First-principles data

According to transition-state theory on optB88-vdW//r2SCAN+rVV10, the reaction O-[C3H9Si]* + Ta(NtBu)(NMe2)3 → O-Ta(NtBu)(NMe2)2* + [C3H9Si]NMe2 (Ta(NtBu)(NMe2)3 = (tert-butylimido)tris(dimethylamido)tantalum) at a full inhibitor layer of (dimethylamino)trimethylsilane (bound by SiMe3(NMe2) + H* → SiC3H9* + C2H7N; 2.8 per nm²) on a-SiO2 (4.1 OH/nm²) (at a gas pressure of 10 Pa, in a 1.45 nm² simulation cell) (remark: not checked against measurements; from a constrained structure, not a true saddle; one patch of a glass that a learned potential made; the slab has a lower form; with estimated vibrations) has a log10 of the net rate per site in s⁻¹ at 150 °C, ignoring competing reactions of -25.2, a log10 of the net rate per site in s⁻¹ at 250 °C, ignoring competing reactions of -21.2 and a log10 of the net rate per site in s⁻¹ at 350 °C, ignoring competing reactions of -18.4.
At the transition-state theory on optB88-vdW//r2SCAN+rVV10 level, the reaction Hf(NMe2)4 → HfC8H24N4(H)* (in which the surface's O-H bond parts, with what it took from the surface in brackets; Hf(NMe2)4 = tetrakis(dimethylamido)hafnium) at a full inhibitor layer of 1-octanethiol (bound by OctSH + OH* → C8H17S* + H2O; 4.2 per nm²), less one molecule per cell, on a-HfO2 (6.7 OH/nm²) (at a gas pressure of 10 Pa, in a 1.19 nm² simulation cell) (remark: not checked against measurements; from a constrained structure, not a true saddle; one patch of a glass that a learned potential made; the product can fall back, so it assumes a further step that takes 1 s; the top may be a constrained point on the way into the layer; with estimated vibrations) shows a log10 of the net rate per site in s⁻¹ at 150 °C, ignoring competing reactions of -2.2, a log10 of the net rate per site in s⁻¹ at 250 °C, ignoring competing reactions of -4.5 and a log10 of the net rate per site in s⁻¹ at 350 °C, ignoring competing reactions of -7.1.
At the transition-state theory on rev-vdW-DF2//r2SCAN+rVV10 level, the reaction C8H10N* + H2 → PhNMe2 + H* at a full inhibitor layer of N,N-dimethylaniline (bound by PhNMe2 → C8H10N* + ½ H2; 2.0 per nm²) on bare Mo(110) (1.54 nm² cell, gas at 10 Pa) (remark: r2SCAN+rVV10 missed its lab check on layers' densities and losses; the loss may only thin the layer) shows a log10 of the net rate per site in s⁻¹ at 150 °C, ignoring competing reactions of -21.3, a log10 of the net rate per site in s⁻¹ at 250 °C, ignoring competing reactions of -13.3, a log10 of the net rate per site in s⁻¹ at 350 °C, ignoring competing reactions of -8.7 and a log10 of the net rate per site in s⁻¹ at 450 °C, ignoring competing reactions of -6.2.
According to transition-state theory on HSE06-D3(BJ)//r2SCAN+rVV10, the reaction Ge2H6 → GeH2(GeH3)* + H* (opening one of the surface's Si-Si bonds) on H-passivated Si(110) with a single H bonded to every outermost Si atom (at a gas pressure of 10 Pa, in a 1.25 nm² simulation cell) (remark: r2SCAN+rVV10 missed its lab check on sticking probabilities; a higher saddle may lie on the way; other bonds change too; the product can fall back, so it assumes a further step that takes 1 s) has a log10 of the net rate per site in s⁻¹ at 150 °C, ignoring competing reactions of -22.6, a log10 of the net rate per site in s⁻¹ at 250 °C, ignoring competing reactions of -18.2, a log10 of the net rate per site in s⁻¹ at 350 °C, ignoring competing reactions of -16.3 and a log10 of the net rate per site in s⁻¹ at 450 °C, ignoring competing reactions of -15.7.
According to transition-state theory on rev-vdW-DF2//r2SCAN+rVV10, the reaction C2H5S* → C2H5* + S* at a full inhibitor layer of diethyl disulfide (bound by Et2S2 → 2 C2H5S*; 2.8 per nm²) on pristine TiN(100) (surface cell area 1.78 nm²) (remark: r2SCAN+rVV10 missed its lab check on layers' densities and losses; a lower path may exist; the loss may only thin the layer; the product can fall back, so it assumes a further step that takes 1 s; the products may lie far above their lowest places; with estimated vibrations) has a log10 of the net rate per site in s⁻¹ at 150 °C, ignoring competing reactions of -16.9, a log10 of the net rate per site in s⁻¹ at 250 °C, ignoring competing reactions of -13.7, a log10 of the net rate per site in s⁻¹ at 350 °C, ignoring competing reactions of -11.5 and a log10 of the net rate per site in s⁻¹ at 450 °C, ignoring competing reactions of -9.9.
According to transition-state theory on r2SCAN+rVV10, the reaction HfCl4 → HfCl4* (between the inhibitors) at a full inhibitor layer of (dimethylamino)dimethyl(octyl)silane (bound by SiMe2(nOct)(NMe2) → SiC12H28N* + ½ H2; 1.9 per nm²) on bare Ru(0001) slab (at a gas pressure of 10 Pa, in a 1.57 nm² simulation cell) (remark: not checked against measurements; from a constrained structure, not a true saddle; the inhibitors move aside, over an unknown barrier; the top may be a constrained point on the way into the layer; with estimated vibrations) has a log10 of the net rate per site in s⁻¹ at 150 °C, ignoring competing reactions of 3.9, a log10 of the net rate per site in s⁻¹ at 250 °C, ignoring competing reactions of 3.2 and a log10 of the net rate per site in s⁻¹ at 350 °C, ignoring competing reactions of 2.7.
At the transition-state theory on optB88-vdW//r2SCAN+rVV10 level, the reaction [C5H7O2]* + Ru(chd)(CO)3 → [C5H7O2]Ru(chd)(CO)2* + CO (Ru(chd)(CO)3 = tricarbonyl(1,3-cyclohexadiene)ruthenium) at a full inhibitor layer of acetylacetone (enol) (bound by Hacac → C5H7O2* + ½ H2; 2.7 per nm²) on bare Cu(111) slab (at a gas pressure of 10 Pa, in a 1.48 nm² simulation cell) (remark: not checked against measurements; a structure isn't fully relaxed; from a constrained structure, not a true saddle; the final products' energy is unknown; with estimated vibrations) shows a log10 of the net rate per site in s⁻¹ at 150 °C, ignoring competing reactions of -19.3, a log10 of the net rate per site in s⁻¹ at 250 °C, ignoring competing reactions of -15.7 and a log10 of the net rate per site in s⁻¹ at 350 °C, ignoring competing reactions of -13.1.
According to transition-state theory on r2SCAN+rVV10, the reaction MoOF3* + H2 → MoHOF2* + HF on amorphous WO3 with a surface OH density of 4.1 per nm², a proxy for native tungsten oxide, with the product of O-H* + MoOF4 → O-MoOF3* + HF in place (at a gas pressure of 10 Pa, in a 1.46 nm² simulation cell) (remark: not checked against measurements; one patch of a glass that a learned potential made; the precursor's own reaction is doubtful) has a log10 of the net rate per site in s⁻¹ at 150 °C, ignoring competing reactions of -14.6, a log10 of the net rate per site in s⁻¹ at 250 °C, ignoring competing reactions of -10.8, a log10 of the net rate per site in s⁻¹ at 350 °C, ignoring competing reactions of -8.4 and a log10 of the net rate per site in s⁻¹ at 450 °C, ignoring competing reactions of -6.7.